PBEsol gives orthorhombic MnOs3Al2 in Cmmm (at 8 GPa) a net moment of 0.38 μB per atom.
WC predicts that rhombohedral LaFeO3 in R-3c (spins up-up-down-down) has a net moment of 0.00 μB per atom. Experimentally, LaFeO3 (orthorhombic perovskite, Pnma) has a saturation moment per atom of 0.0088 μB (single crystal, in a saturating field, weak ferromagnetic moment of canted antiferromagnet, bulk).
PBEsol predicts that tetragonal MgMnZn2N in P4/mmm (remark: not the ground state) has a net moment of 0.53 μB per atom.
SCAN predicts that L12 FePt3 in Pm-3m (+1.6% uniaxial strain along [111]) (remark: not the ground state) has a net moment of 1.16 μB per atom. In the lab, unstrained FePt3 (disordered fcc, Fm-3m) shows a saturation moment per atom of 1 μB (disordered by cold working, low temperature).
OFR2 predicts that trigonal TaOsAgO6 in P312 has a net moment of 0.22 μB per atom.
r²SCAN predicts that MnFe2CoNi in Fmm2 has a net moment of 1.76 μB per atom.
PBEsol gives rhombohedral MnCo4Te6 in R-3 (-3% biaxial strain in the (0001) plane, other dimensions held) (remark: not the ground state) a net moment of 0.25 μB per atom.
PBEsol gives tetragonal Co3Al2 in P4/mmm a net moment of 0.40 μB per atom.
HSE03 gives V2Ni3 in Cmcm a net moment of 0.72 μB per atom.
v2-sregTM predicts that tetragonal TaW6Co in P4/mmm has a net moment of 0.25 μB per atom.
r²SCAN+D3(BJ) gives CuZrF6 in R-3 a net moment of 0.12 μB per atom.
AM05 predicts that Pt3Ni5 in P4/mmm has a net moment of 0.52 μB per atom.